Computed values

hydroxylated alpha-Al$_{2}$O$_{3}$ (1-102) carrying 4.1 × 10¹⁴ terminal and 4.1 × 10¹⁴ bridging OH per cm², gain peak (mostly the O-H stretch of hydrogen-bonded OH bonded to three Al; the 3rd highest in wavenumber of 3 such) in the infrared difference spectrum (after less before, reacting groups only, field normal to the surface, 20 cm-1 line width) of the step O-H* + SiMe3(NMe2) → O-SiMe3* + HNMe2, slab model with a cell area of 1.2 nm²; r2SCAN+rVV10 (remark: not checked against measurements; the product may have lower forms); gain in integrated IR intensity per cell, taken as that of one line of matching height 130 km/mol
Si(111), with one OH on each top Si atom, gain peak (mostly the umbrella of CH3 bonded to Si) in the infrared difference spectrum (after less before, reacting groups only, field normal to the surface, 20 cm-1 line width) of the step O-H* + SiMe3(NMe2) → O-SiMe3* + HNMe2, 1.2 nm² cell; r2SCAN+rVV10 (remark: not checked against measurements; an idealized termination; the product may have lower forms); gain in integrated IR intensity per cell, taken as that of one line of matching height 23 km/mol
low-cristobalite SiO$_{2}$(101) (single-silanol coverage: 4.9 nm⁻²), gain peak (mostly the O-H stretch of OH bonded to Hf; the 2nd highest in wavenumber of 3 such) in the infrared difference spectrum (after less before, reacting groups only, field normal to the surface, 20 cm-1 line width) of the step O-Hf(C5H5)(OH)2* + H2O → O-Hf(OH)3* + CpH (earlier: HfCp(NMe2)3 binds at O-H and loses NMe2 as HNMe2, then H2O replaces the grafted group's NMe2 with OH, releasing HNMe2 (twice)), slab model with a cell area of 1.6 nm²; r2SCAN+rVV10 (remark: not checked against measurements; the product may have lower forms); gain in integrated IR intensity per cell, taken as that of one line of matching height 17 km/mol